Calculated properties

Calculations on bond scission in adsorbed AlH3(N(CH3)3) yielding the adsorbates AlH3 and N(CH3)3 on the Rh(111) facet with rev-vdW-DF2 (remark: this method puts whole depositions too far uphill) yield a Δ_rE for separately adsorbed species of 0.35 eV.
With harmonic transition-state theory on RPBE//rev-vdW-DF2, we obtain for CH3CHCH2(ads) → CH2CHCH2(ads) + H(ads) on the Mo(321) surface a log10 k_f(200 °C) in s⁻¹ of 10.2, a log10 k_f(300 °C) in s⁻¹ of 10.7, a log10 k_f(400 °C) in s⁻¹ of 11.1, a log10 of the reverse rate constant in s⁻¹ at 300 °C, per site at unit coverages of 2.7 and a log10 of the reactive sticking probability at 300 °C of -0.1.
With r2SCAN ΔSCF on r2SCAN+rVV10 geometries, we obtain for a surface Hf atom (bonded to 6 O, and to O of the adsorbate; 1.8 Å below the adsorbate-free surface's top heavy atom) beside the adsorbed product of the step (O)2Hf(C5H5)(NMe2)* + H2O → (O)2Hf(C5H5)(OH)* + HNMe2 (earlier: HfCp(NMe2)3 binds at O-H and loses NMe2 as HNMe2, then the grafted group loses NMe2 as HNMe2 to another O-H) on surface-hydroxylated m-HfO2(-111) (2.3 OH_t and 2.3 OH_br per nm²) (adsorbate coverage of 0.76 per nm²) (remark: its lab check passed, but had no case like this; the product may have lower forms; less sure for a transition metal in a compound) a ΔBE(Hf 4f7/2) vs. the substrate peak of 0.10 eV, an initial-state Hf 4f7/2 chemical shift referenced to the substrate signal of 0.03 eV and a final-state contribution to the Hf 4f7/2 core-level shift relative to the substrate peak of 0.07 eV.
Calculations on an isolated pair of neutral S and Cr atoms (lowest electronic state found, head-on collision, by centre-of-mass energy) with scalar-relativistic r2SCAN (remark: not checked against measurements) yield a turning-point distance for a collision energy of 1000 eV of 0.4631 angstrom and a turning-point distance for a collision energy of 3000 eV of 0.305 angstrom.
With LAK ΔSCF on r2SCAN geometries, we obtain for a random atom in low-density non-crystalline InGaZnO4 (mass density 5.53 g/cm³) (without defects) (remark: not checked against measurements; a learned potential made the glass) a mean shift in Zn 2p core-electron binding energy (ΔCEBE) across the 13 sites whose first coordination shell is 4 O, measured from the Zn average in the defect-free film of 0.00 eV and a mean shift in Zn 2p core-electron binding energy (ΔCEBE) across the 3 sites whose first coordination shell is 5 O, measured from the Zn average in the defect-free film of 0.00 eV.
With r2SCAN-D4//PBE0-D3(BJ), we obtain for the gas-phase reaction MoCpH(CO)3 + H2 → MoH2(CO)3 + CpH (remark: not checked against measurements; the saddle lies below the separated products; oxidative addition wasn't searched) a one-step barrier height in enthalpy at 298 K with respect to the free reactants of 235.1 kJ mol⁻¹.
With r2SCAN+rVV10//rev-vdW-DF2, we obtain for Al(CH3) adsorbed on Ir(111) (in-plane cell area 1.03 nm²) (remark: not checked against measurements; a forced packing, past saturation) an E_form per adsorbate (mean, 11.6 nm⁻², reference states Al(s), CH4(g), H2(g)) of -0.92 eV.
With r2SCAN+rVV10, we obtain for Cr adatom on a free-standing 1H-MoTe2 monolayer containing a single top-layer Te vacancy (remark: this method missed its lab check) an E_ads at the most favorable site, referenced to the isolated atom, positive for binding of 3.09 eV, an E_TS − E_free atom for penetration through the sheet of -0.16 eV, an energy relative to bulk Cr at its deepest site of 0.66 eV, a ΔE_TS for passing through the sheet (ref. bulk Cr) of 3.59 eV, a ΔE_min (ref. adatom on pristine sheet) of -1.97 eV and an energy of the penetration transition state referenced to the adatom on the pristine sheet of 0.97 eV.
With r2SCAN+rVV10, we obtain for the etch step *CoBr + *Br → CoBr2(g) (the Co is an adatom, and takes Br from the terrace) on (0001) surface of cobalt carrying 4.8 Br per nm² on the terrace (surface area of 0.84 nm² per cell) (remark: not checked against measurements) an E_rxn to the adsorbed product (lowest-energy configuration found) of -0.17 eV.
Calculations on rutile-structured TiO2 ((111) film at -3% biaxial strain, space group Cm, the ideal rutile cell's axes a ≤ b) with DFT (PBEsol) (remark: not checked against measurements; functionals disagree on how polar it is; the cell is polar, so this may be a frozen ferroelectric's response; undoped rutile TiO2 comes out much too soft) yield an ionic polarisation using formal charges of 14.7 μC/cm².
Calculations on Ge on Si's site in ZrSiO4 in I41/amd with r2SCAN with HSE06 band edges (remark: a further charge may be stable) yield a single stable charge state of the dopant of 0.00 e.
Calculations on CO adsorbed on the clean Al(111) surface (associative (non-dissociative) adsorption at 0.91 nm⁻²) with RPBE yield a length of the shortest adsorbate-to-surface C-Al bond of 2.04 angstrom.
Calculations on a 4-monolayer-thick MoSe2 film stacked AbA/BcB/CbC/BcB from bottom to top (stacking listed bottom to top, anions in uppercase) with DFT (LDA) (remark: not checked against measurements) yield a Δz between the facing atomic planes of layers 1 and 2 (bottom layer = 1) of 3.042 angstrom, a Δz between the facing atomic planes of layers 2 and 3 (bottom layer = 1) of 3.053 angstrom and a Δz between the facing atomic planes of layers 3 and 4 (bottom layer = 1) of 3.048 angstrom.
Calculations on the reactant complex of the gas-phase insertion RuOF4 + SiH2 → RuO(SiH2F)F3 (singlet) with ωB97X-D3(BJ) (remark: spin-contaminated) yield a Ru-F bond length (bond that breaks during the reaction) of 2.24 angstrom, a ruthenium-fluorine bond order from Mayer analysis for the bond that the reaction breaks of 0.21, a Ru–Si separation for the bond created by the reaction of 3.42 angstrom, a Mayer bond order (MBO) of the Ru–Si bond created during the reaction of 0.00, a Si–F separation for the bond created by the reaction of 1.67 angstrom and a Mayer bond order (MBO) of the Si–F bond created during the reaction of 0.84.
With transition-state theory on r2SCAN+rVV10, we obtain for the reaction [C4H8O]* + Mo(CO)6 → [C4H8O]Mo(CO)5* + CO at a full inhibitor layer of butanal (bound by butanal → C4H8O*; 0.9 per nm²) on amorphous Si3N4, surface groups: 4.3 NH2/nm² + 4.3 NH/nm² (1.16 nm² supercell, gas pressure 10 Pa) (remark: not checked against measurements; a higher saddle may lie on the way; from a constrained structure, not a true saddle; its edge-sharing tetrahedra may be unusually reactive; one patch of a glass that a learned potential made; the separated products may be too high; the slab has a lower form; with estimated vibrations) a log10(net TOF / s⁻¹) at 150 °C, without competing reactions of -23.8, a log10(net TOF / s⁻¹) at 250 °C, without competing reactions of -19.3 and a log10(net TOF / s⁻¹) at 350 °C, without competing reactions of -16.2.
Calculations on Co(tmeda)Cl adsorbed on Si-terminated CoSi2(111) (tmeda: tetramethylethylenediamine) with rev-vdW-DF2 (remark: some starts fell apart, so it may be short-lived) yield a d(Co_ads–Si_surf), shortest of 2.33 angstrom, a nearest-neighbor distance from adsorbate Co to surface Co of 2.68 angstrom, a d(N_ads–Si_surf), shortest of 2.27 angstrom, a d(Cl_ads–Si_surf), shortest of 2.23 angstrom, a longest intra-adsorbate C-N bond length of 1.49 angstrom and a carbon–carbon bond length in the adsorbate of 1.52 angstrom.